First-principles data

Q: What does rev-vdW-DF2//r2SCAN+rVV10 give for the reaction thiophene → C4H3S* + H* (by C-H scission) on clean Cu(111) (surface cell area 0.88 nm²) (remark: not checked against measurements)?
A: The annealed-surface reaction energy, separated reactants to adsorbed products is -0.13 eV.